We ran r2SCAN+rVV10 on a (0 0 1)-oriented CrMnSi₂ surface (space group #4) and found that its surface energy per unit area is 2.3 J/m^2.
Measurements on TiSi2 (Cmcm) find a density of 3.85 g/cm³ (C49, X-ray). When C49 TiSi2 (space group Cmcm) is calculated with r²SCAN, the density ρ is 4.07 g/cm3, the cohesive energy is 5.21 eV/atom and the electronic density of states at the Fermi level N(EF) is 0.238 per eV per atom.
When substitutional arsenic on the selenium site (AsSe) in BiW₂Se₃SBr₂Cl (space group #5) is calculated with the study of a defect (r2SCAN+rVV10, along one configuration coordinate), the acceptor emission bandwidth at RT is 0.14 eV.
We ran r2SCAN+U on NbWO₅ (space group #62) and found that its density ρ is 6.11 g/cm3 and its formation energy with respect to competing phases is 24 meV per atom.